Calculated properties

At the r2SCAN level, ordered Ba$_{0.5}$Ca$_{0.5}$RhGe in P4mm, no. 99 shows a lattice constant a of 4.163 Å and a unit-cell edge length c of 8.515 Å.

According to r2SCAN, Y$_4$Pt$_4$GaSn in P4/m, no. 83 has a volume per atom of 22 Å³ per atom.

According to HSE06, a neutral bromine vacancy ($\mathrm{V_{Br}}$) in FrSnBr$_3$ in Pm-3m, no. 221 (supercell size: 35 atoms, reference: pure elements) (remark: doubtful: it includes the strain energy of another functional's geometry) has a defect formation energy of 3.0 eV.

At the PBEsol level, the (10-10) face of BaGdO$_3$ in R-3c, no. 167 (7.1 Å slab) shows an ionisation energy of 4.9 eV.